DFT results

FePuRuU in F-43m, no. 216 | r²SCAN | number of electrons in occupied 5f states per Pu atom: 5.4 | occupied Pu 5f band center relative to the Fermi level: -1.12 eV | number of electrons in occupied 3d states per Fe atom: 6.5 | occupied Fe 3d band center relative to the Fermi level: -2.83 eV | number of electrons in occupied 4d states per Ru atom: 7.1 | occupied Ru 4d band center relative to the Fermi level: -2.60 eV
IrTe4Y5 in I4/mmm, no. 139 | r²SCAN+rVV10 | D(E_F): 0.51 per eV per atom
Ge2La5Pt in Pbam, no. 55 | r²SCAN | single-crystal elastic constant C44: 35.1 GPa | single-crystal elastic constant C55: 31.3 GPa | single-crystal elastic constant C66: 22.6 GPa
PtSbTe in Pmn2_1, no. 31 | r²SCAN+rVV10 (remark: metallic, and in good metals electrons carry most of the heat) | electronic thermal conductivity at room temperature from the Wiedemann–Franz law (r2SCAN): 23 W/(m K) | ratio of bulk modulus to shear modulus: 3.40 | speed of longitudinal sound waves: 3.83 km s⁻¹ | speed of sound (transverse waves): 1.76 km s⁻¹ | v_m: 1.99 km s⁻¹ | T_D: 203 K | minimum lattice thermal conductivity: 0.48 W/(m K)
LiCu(SO4)(OH) in P21/m | r²SCAN | conduction-band effective mass: 18.00 m0
CoGdSi3 in I4mm, no. 107 | r²SCAN | shortest Co–Si bond length: 2.21 Å | shortest Gd–Si bond length: 2.95 Å
Cl2OOs in Immm, no. 71, Mössbauer signal from 189Os nuclei | r²SCAN+rVV10 | Os isomer shift relative to a ¹⁸⁹Ir source: 0.82 mm/s
VNi6 in R-3m | r²SCAN | average imaginary part of the interband relative permittivity (800–2500 nm): 87